formula	space group	system	method	bulk modulus [GPa]	expt.
ordered In₀.₁₂₅Sc₀.₆₂₅Al₀.₂₅N	I-4m2	-	PET-OMat-S (machine-learned potential)	145	-
wurtzite mercury telluride	-	at the lattice parameters of CdTe	LDA	50	unstrained HgTe (zincblende, F-43m): bulk modulus 42.3 GPa